Calculated properties

the intermediate in the aqueous cleavage of the Ga-As bond of Ga(OH)2(H2O)-AsH2 (a cluster model of GaAs) by acid hydrolysis with H3O⁺, 3 further explicit waters, etchant at 1 mol/L, hydrolysis; at this point: with the bond whole and no new group other than water on the metal by ωB97M-V/SMD//B3LYP-D4 -> Ga-As Wiberg bond order (bond to the leaving group) 0.73, IAO partial charge of the central Ga 1.22 e, IAO atomic charge on the departing As atom 0.43 e
intermediate in the aqueous oxidation of the Ga-As bond of Ga(OH)2(H2O)-AsH2 (a cluster model of GaAs) by H2O2, 1 further explicit water, etchant at 1 mol/L, multistep oxidation; at this point: with the bond whole and no new group other than water on the metal after the oxidant has split by ωB97M-V/SMD//B3LYP-D4 -> Ga-As Wiberg bond order (bond to the leaving group) 0.62, IAO partial charge of the central Ga 1.21 e, IAO atomic charge on the departing As atom 0.83 e
intermediate for Ga-As bond breaking in aqueous HCl etching of GaAs (cluster model Ga(OH)<sub>2</sub>(H<sub>2</sub>O)-AsH<sub>2</sub>), 3 further explicit waters, etchant at 1 mol/L, its parts already together, direct path with no adduct; at this point: with the bond whole and no new group other than water on the metal by ωB97M-V/SMD//B3LYP-D4 -> Ga-As Wiberg bond order (bond to the leaving group) 0.72, IAO partial charge of the central Ga 1.19 e, IAO atomic charge on the departing As atom 0.42 e
the first transition state in the aqueous cleavage of the Ga-As bond of Ga(OH)2(H2O)-AsH2 (a cluster model of GaAs) by H2SO4, 3 further explicit waters, etchant at 1 mol/L, its parts already together, a path on which the metal first binds the new group; at this point: H transfer by ωB97M-V/SMD//B3LYP-D4 -> Ga-As Wiberg bond order (bond to the leaving group) 0.82, IAO partial charge of the central Ga 1.13 e, IAO atomic charge on the departing As atom 0.14 e
first intermediate in the aqueous oxidation of the Ga-As bond of GaCl2(H2O)-AsH2 (a cluster model of GaAs) by Br2, 3 further explicit waters, etchant at 1 mol/L, multistep oxidation; at this point: with the bond whole and no new group other than water on the metal after the oxidant has split by ωB97M-V/SMD//B3LYP-D4 -> Ga-As Wiberg bond order (bond to the leaving group) 0.66, IAO partial charge of the central Ga 0.89 e, IAO atomic charge on the departing As atom 0.56 e
Ga(OH)<sub>2</sub>(H<sub>2</sub>O)-AsH<sub>2</sub> cluster model of GaAs at the second transition state of Ga–As bond hydrolysis by liquid water, 6 further explicit waters, in pure water, hydrolysis; at this point: Ga-As breaks by ωB97M-V/SMD//B3LYP-D4 -> Ga-As Wiberg bond order (bond to the leaving group) 0.17, IAO partial charge of the central Ga 1.30 e, IAO atomic charge on the departing As atom 0.17 e
first transition state of Ga-As bond breaking in the aqueous etching of GaAs by H<sub>3</sub>PO<sub>4</sub> (modeled with the Ga(OH)<sub>2</sub>(H<sub>2</sub>O)-AsH<sub>2</sub> cluster), 1 further explicit water, etchant at 1 mol/L, a path on which the metal first binds the new group; at this point: Ga-O forms by ωB97M-V/SMD//B3LYP-D4 -> Ga-As Wiberg bond order (bond to the leaving group) 1.02, IAO partial charge of the central Ga 1.07 e, IAO atomic charge on the departing As atom -0.05 e, Wiberg bond index (WBI) for the incipient Ga–O bond 0.10